With harmonic transition-state theory on RPBE//rev-vdW-DF2, we obtain for the reaction Ru(C2H5)Cp(CO)2* → Ru(C2H5)(CO)2* + (Cp)* on Ru(0001) precovered with 3.8 NH per nm² (lateral cell area: 1.59 nm²) (remark: DFT didn't follow the whole path; may be too fast, as any rise to the separated fragments isn't counted) a common logarithm of the reaction probability per surface collision from the gas phase at 300 °C, layer blocking not included of -14.6.
With HSE06 on r²SCAN geometries, we obtain for an O atom (bonded to 2 Ga and 1 Zn; 3.87 Å from the defect) at an O vacancy with one H 2.6 Å away (charge -1; as H on metal; the missing O was bonded to 3 Ga; the metals nearest to the vacant site are Ga at 1.4 Å, Ga at 1.6 Å, Ga at 2.2 Å, Ga at 3.4 Å and Zn at 3.4 Å) in amorphous Ga-Zn oxide (Ga:Zn = 2:1) (remark: such values missed their lab check; a learned potential made the glass; metals trap two of the electrons) a ¹⁷O quadrupolar coupling constant C_Q of 5.28 MHz.
Calculations on an interstitial P atom in cobalt aluminide in No. 221 (alternative low-energy site, P coordinated by 3 Co and 2 Al, 1.03 Å from the nearest ideal Co position, with host Co displaced off-lattice) with DFT (r2SCAN) (remark: run without spin, though r2SCAN would give the crystal moments) yield a shortest P-Co interatomic distance of 1.91 angstrom and a shortest P-Al interatomic distance of 2.17 angstrom.
Calculations on the reaction IrCp(CO)2* → IrCp(CO)* + CO* on Ir(211) precovered with 7.7 CO per nm² (lateral cell area: 1.82 nm²) with rev-vdW-DF2 (remark: this method missed its lab check on clean surfaces' barriers; an adsorbate's ring lies on the surface, and has nearly left its metal; an adsorbed state may be short-lived) yield a forward barrier Ea,fwd, referenced to the adsorbed reactant of 0.08 eV.
Calculations on Ir at the Si position in beta-silicon nitride (charge state +1, free-carrier scattering neglected, directionally averaged) with PBEsol (partly with r²SCAN force constants) + T-matrix and Boltzmann transport (remark: the same calculation in r2SCAN missed its lab check on dopants that give free carriers; the defect's scattering is probably a little low; this method makes the pure crystal's conductivity far too high) yield a κL at 300 K with 1 × 10¹⁷ defects/cm³ of 162 W/m·K, a κ_lat(300 K) at a defect concentration of 1×10¹⁸ cm⁻³ of 151 W/m·K, a lattice heat conductivity for 1 × 10¹⁹ defects per cubic centimeter at 300 K of 110 W/m·K and a phonon thermal conductivity at 300 K and a defect density of 1 × 10²⁰ cm⁻³ of 45.2 W/m·K.
With r²SCAN+rVV10//rev-vdW-DF2, we obtain for surface-bound C2H5 on (210)-oriented HfSi (silicon termination, axial lengths b < c < a) (remark: the same calculation in rev-vdW-DF2 missed its lab check) a formation energy relative to CH4(g) and H2(g) of 1.25 eV.
Calculations on the reaction Hf(N(CH3)2)3(NH2)(Cp)* → Hf(N(CH3)2)2(NH2)(Cp)* + N(CH3)2* on Hf/N-terminated HfN(100) with RPBE//rev-vdW-DF2 yield a forward barrier Ea,fwd, referenced to the adsorbed reactant of 0.31 eV.
With r²SCAN+rVV10, we obtain for a shorted parallel-plate capacitor made of (0001)-oriented WZ Al0.86B0.14N and (111)-oriented, tantalum-terminated TaN electrodes (single-domain film 8 cation planes thick, less abundant cation ordered in zigzag chains, TaN in the rock-salt structure strained to match the film) (remark: not checked against measurements; an interface reacted) an out-of-plane zero-field polarization of the structure at the film center, relative to the layered hexagonal phase of 139.0 μC/cm², an electric displacement D at the film center of 139.2 μC/cm² and a relative change in out-of-plane lattice spacing from bulk to film center at the same in-plane lattice of 0.1 %.
With ωB97M-V/SMD//B3LYP-D4, we obtain for the aqueous cleavage of the Si-O bond of SiH(CH3)2-OSiH3 (a cluster model of a silylated oxide or low-k film) by acid hydrolysis with H3O⁺ (3 further explicit waters, etchant at 1 mol/L, associative path) (remark: this method missed its lab check; probably too high, as the hydronium must stay beside the bond) a ΔE_elec of the reactant complex vs. separated reactants of -25.3 kJ mol⁻¹, a ΔE_elec of TS1 (Si–O formation, 2 H transfers) vs. separated reactants of 21.5 kJ mol⁻¹, an electronic energy of INT (adduct) relative to infinitely separated reactants of 14.8 kJ mol⁻¹, an electronic energy of the silicon–oxygen bond cleavage transition state (TS2) referenced to the infinitely separated reactants of 17.3 kJ mol⁻¹ and an electronic energy change from the isolated reactants to the product complex of -14.0 kJ mol⁻¹.
Calculations on the surface reaction SiH3Cl* → SiH3* + Cl* on the (110) face of CsCl-type RuSi with mixed Ru–Si termination and 3.1 preadsorbed PF3 per nm² (lateral cell area: 0.97 nm²) with harmonic transition-state theory on r²SCAN+rVV10//rev-vdW-DF2 (remark: the same calculation in rev-vdW-DF2 missed its lab check on clean surfaces' barriers; it may split as it lands; the barrier may be too high, as the path starts above the reactants' lowest state) yield a lg(k_fwd/s⁻¹) at 200 °C of 3.5, a lg(k_fwd/s⁻¹) at 300 °C of 5.1 and a lg(k_fwd/s⁻¹) at 400 °C of 6.2.
Calculations on H transfer to the surface (SiHCl3* → SiCl3* + H*) on the Si-terminated NbSi2(10-12) slab with a preadsorbed Cl layer of 9.1 atoms nm⁻² (lateral cell area: 1.53 nm²) with harmonic transition-state theory on RPBE//rev-vdW-DF2 (remark: the surface itself rearranges; the layer rearranges into a lower form than its reference; an adsorbed state may be short-lived; the layer has a lower arrangement that the search missed; counts from the reactant's rearranged layer; the top may be too high, as its layer is in a higher form than the reactant's; the search may have missed a lower arrangement of the layer; may include a further rebuilding of the surface; may be too fast, as any rise to the separated fragments isn't counted; the reactant is unbound in this method, so this means little) yield a lg(k_fwd/s⁻¹) at 200 °C of -17.1, a lg(k_fwd/s⁻¹) at 300 °C of -11.9 and a lg(k_fwd/s⁻¹) at 400 °C of -8.3.
Calculations on an unsupported 6-cation-layer ZrO2 (101) slab cleaved from the tetragonal P42/nmc phase (1 La replacing Zr plus 1 F replacing O per 45 Å² cell, dopants one cation layer below the surface, no adsorbates, indices w.r.t. the 3.6 × 3.6 × 5.2 Å cell) with one-shot HSE06 on r²SCAN+rVV10 orbitals and geometries (remark: not checked against measurements) yield a solution energy of La taking up hexagonal La2O3 and HF and giving off monoclinic ZrO2 and H2O of -1.185 eV per La.